With r²SCAN, we obtain for L10 PdPt (P4/mmm) (remark: doubtful: the average over energy may be far from the value at the Fermi level itself, and can even change the other way) an electronic DOS in a window of about ±0.4 eV centered on the Fermi energy of 1.487 states/eV per atom.

With PBEsol, we obtain for intermetallic AgRh (P4/mmm) an electronic DOS in a window of about ±0.4 eV centered on the Fermi energy of 1.292 states/eV per atom, a spin polarization P close to the Fermi level of -22.26 % and a largest single-site spin moment (m_max) of 0.566 Bohr magnetons.

Calculations on RuRhAl2 (P4/mmm) (1 + 1 superlattice) with r²SCAN (remark: doubtful) yield an electronic DOS in a window of about ±0.4 eV centered on the Fermi energy of 0.374 states/eV per atom.

With PBEsol, we obtain for La3PbTe4 (lanthanum lead telluride) (Pm-3m) an electronic DOS in a window of about ±0.4 eV centered on the Fermi energy of 0.606 states/eV per atom, a Hill shear modulus of 21.93 GPa, a VRH Young's modulus of 58.19 GPa, a maximum zone-centre vibrational frequency of the computational cell of 148.8 1/cm, an isotropic Poisson ratio (VRH) of 0.327 and a vL (polycrystal) of 3.463 km s⁻¹.

Calculations on intermetallic MoAl5 (P6322) with r²SCAN yield an electronic DOS in a window of about ±0.4 eV centered on the Fermi energy of 0.185 states/eV per atom.

With PBEsol, we obtain for NiBiSe (P213) an electronic DOS in a window of about ±0.4 eV centered on the Fermi energy of 0.488 states/eV per atom, a Hill shear modulus of 45.84 GPa, a VRH Young's modulus of 119.1 GPa, a C11 of 170.3 GPa, a C12 of 63.22 GPa and a C44 of 41.32 GPa.

Experiment gives AlB2 (P6/mmm) a Young's modulus of 412 GPa. With PBEsol, we obtain for AlB2 (aluminum boride) (P6/mmm) an electronic DOS in a window of about ±0.4 eV centered on the Fermi energy of 0.123 states/eV per atom, a Hill shear modulus of 123.9 GPa, a VRH Young's modulus of 305.0 GPa, a C11 of 563.7 GPa, a C12 of 97.87 GPa and a C13 of 6.62 GPa.

In the lab, TiN (Fm-3m) shows a plasma energy of 7 eV. Calculations on rock-salt TiN (Fm-3m) with r²SCAN yield an electronic DOS in a window of about ±0.4 eV centered on the Fermi energy of 0.407 states/eV per atom, an intraband plasma frequency ωp (isotropic average) of 7.862 eV and a ρ0λ averaged over transport directions of 6.006 10⁻¹⁶ Ω m².

Calculations on simple cubic Bi with PBE (remark: doubtful) yield an electronic DOS in a window of about ±0.4 eV centered on the Fermi energy of 0.635 states/eV per atom and a relative total energy (R-3m phase taken as zero) of 53.45 meV per atom.

Calculations on A15 Ta3Sn with PBEsol yield an electronic DOS in a window of about ±0.4 eV centered on the Fermi energy of 1.020 states/eV per atom and a maximum zone-centre vibrational frequency of the computational cell of 188.1 1/cm.

Calculations on ordered Hf0.5Ti0.5N (P4/mmm) with LDA yield an electronic DOS in a window of about ±0.4 eV centered on the Fermi energy of 0.385 states/eV per atom and an energy of mixing ΔE_mix (reference states: TiN and HfN, both in space group Fm-3m) of 39.42 meV per atom.

Calculations on hexagonal HfB2 with PBE yield an electronic DOS in a window of about ±0.4 eV centered on the Fermi energy of 0.093 states/eV per atom.

Calculations on HfZrC2 (P4/mmm) with rev-vdW-DF2 yield an electronic DOS in a window of about ±0.4 eV centered on the Fermi energy of 0.147 states/eV per atom.

Calculations on B2 NiAl (Pm-3m) with rSCAN yield an electronic DOS in a window of about ±0.4 eV centered on the Fermi energy of 0.424 states/eV per atom.

Calculations on cubic ZrC with RPBE yield an electronic DOS in a window of about ±0.4 eV centered on the Fermi energy of 0.166 states/eV per atom, an intraband plasma frequency ωp (isotropic average) of 3.133 eV and a ρ0λ averaged over transport directions of 32.35 10⁻¹⁶ Ω m².

With PBEsol, we obtain for CsCl-type RhAl an electronic DOS in a window of about ±0.4 eV centered on the Fermi energy of 0.284 states/eV per atom, an intraband plasma frequency ωp (isotropic average) of 4.922 eV and a ρ0λ averaged over transport directions of 16.99 10⁻¹⁶ Ω m².

With LDA, we obtain for Hf2VB6 (R-3m) an electronic DOS in a window of about ±0.4 eV centered on the Fermi energy of 0.248 states/eV per atom, a Hill shear modulus of 244.9 GPa, a VRH Young's modulus of 569.1 GPa, a maximum zone-centre vibrational frequency of the computational cell of 884.4 1/cm, an energy of mixing ΔE_mix (reference states: HfB2 and VB2, both in space group P6/mmm) of 74.11 meV per atom and an isotropic Poisson ratio (VRH) of 0.162.

With PBE, we obtain for intermetallic TaAu3 (Fm-3m) an electronic DOS in a window of about ±0.4 eV centered on the Fermi energy of 0.391 states/eV per atom.

Calculations on intermetallic V3Cr (Fm-3m) with AM05 yield an electronic DOS in a window of about ±0.4 eV centered on the Fermi energy of 1.259 states/eV per atom.

With rSCAN, we obtain for Ga4Sb3N (P-43m) an electronic DOS in a window of about ±0.4 eV centered on the Fermi energy of 0.312 states/eV per atom.

Calculations on intermetallic Sc2NiPd (Fm-3m) with PBEsol yield an electronic DOS in a window of about ±0.4 eV centered on the Fermi energy of 0.704 states/eV per atom, a Hill shear modulus of 44.69 GPa, a VRH Young's modulus of 119.5 GPa, a maximum zone-centre vibrational frequency of the computational cell of 255.4 1/cm, an energy of mixing ΔE_mix (reference states: ScNi and ScPd, both in space group Pm-3m) of 18.38 meV per atom and an isotropic Poisson ratio (VRH) of 0.337.

With r²SCAN, we obtain for B1 HfC an electronic DOS in a window of about ±0.4 eV centered on the Fermi energy of 0.128 states/eV per atom, an intraband plasma frequency ωp (isotropic average) of 3.673 eV and a ρ0λ averaged over transport directions of 27.96 10⁻¹⁶ Ω m².

With LAK, we obtain for ZrTaC2 (P4/mmm) (remark: doubtful) an electronic DOS in a window of about ±0.4 eV centered on the Fermi energy of 0.257 states/eV per atom.

With PBE, we obtain for ordered Ta0.25Nb0.75C (Pm-3m) (remark: doubtful) an electronic DOS in a window of about ±0.4 eV centered on the Fermi energy of 0.353 states/eV per atom.

Calculations on intermetallic IrPt (P4/mmm) with LDA yield an electronic DOS in a window of about ±0.4 eV centered on the Fermi energy of 1.300 states/eV per atom.

Calculations on antiperovskite Ti3InC (Pm-3m) with PBEsol yield an electronic DOS in a window of about ±0.4 eV centered on the Fermi energy of 0.709 states/eV per atom, a Hill shear modulus of 100.4 GPa, a VRH Young's modulus of 249.1 GPa, a C11 of 322.0 GPa, a C12 of 79.05 GPa and a C44 of 88.40 GPa.

With RPBE, we obtain for rutile-type WO2 an electronic DOS in a window of about ±0.4 eV centered on the Fermi energy of 0.261 states/eV per atom.

Calculations on B2 TiRu (Pm-3m) with LDA yield an electronic DOS in a window of about ±0.4 eV centered on the Fermi energy of 0.306 states/eV per atom.

With PBEsol, we obtain for YTiN2 (yttrium titanium nitride) (P4/mmm) an electronic DOS in a window of about ±0.4 eV centered on the Fermi energy of 0.329 states/eV per atom, a Hill shear modulus of 155.5 GPa, a VRH Young's modulus of 375.4 GPa, a maximum zone-centre vibrational frequency of the computational cell of 612.7 1/cm, an isotropic Poisson ratio (VRH) of 0.207 and a vL (polycrystal) of 8.531 km s⁻¹.

Calculations on TaAu (Pm-3m) with PBE yield an electronic DOS in a window of about ±0.4 eV centered on the Fermi energy of 1.158 states/eV per atom.

Calculations on TiInN2 (titanium indium nitride) (P4/mmm) (1:1 superlattice) with PBEsol+SOC yield an electronic DOS in a window of about ±0.4 eV centered on the Fermi energy of 0.432 states/eV per atom.

Calculations on intermetallic Ni3OsAl4 (Im-3m) with WC yield an electronic DOS in a window of about ±0.4 eV centered on the Fermi energy of 0.407 states/eV per atom.